Computed values

At the r2SCAN+SOC level, a (110) slab of Ir₈Nb [I4/mmm] (17.4 Å thick) shows a theoretical VBM–CBM gap of 0.00 eV.

At the PBEsol level, CdZnPtPd₃ [I4/mmm] shows a theoretical VBM–CBM gap of 0.00 eV.